Computed values

r2SCAN run on Pt2CoAl [I4/mmm] finished: resistivity times mean free path along worst axis = 20.2 ×10⁻¹⁶ Ω m², spin polarisation of current = 65 %